DFT results

Calculations on Pd7ZnSb2As2 (space group I4/mmm) with PBEsol yield a B0 of 121 GPa. Calculations on W4Ni9 (space group R-3m, #166) with PBEsol yield a B0 of 282 GPa. Calculations on MgZn5Ge3O12 (space group P1, #1) with rigid-ion Morse (force field) yield a B0 of 122 GPa. Calculations on PtAg5 (space group P-62m, #189) with PET-OMAD-S (machine-learned potential) yield a B0 of 131 GPa. With PET-MAD-S 1.6 (machine-learned potential), we obtain for Ti3TaRu4 (space group P4/mmm) a B0 of 159 GPa. Calculations on MnFe3 (space group I4/mmm, #139) with MEAM (force field) yield a B0 of 155 GPa. Calculations on Fr2TaCl6 (space group Fm-3m, #225) with PBEsol yield a B0 of 11 GPa. Calculations on Sr2Pd3 (space group Cmce, #64) with PBEsol yield a B0 of 69 GPa.